First-principles data

At the r2SCAN+rVV10 level, HF adsorbed on bare NiSi(010), in the setting Pnma, whose b is the shortest axis (coverage 0.89 per nm², intact) (remark: the thin slab distorts; the surface is metastable, as it has a lower form; at best metastable, as a reacted form is lower in r2SCAN+rVV10) shows a shortest bond from adsorbate F to surface Ni of 2.30 Å and a largest change in F-H bond length on adsorption of 0.025 Å.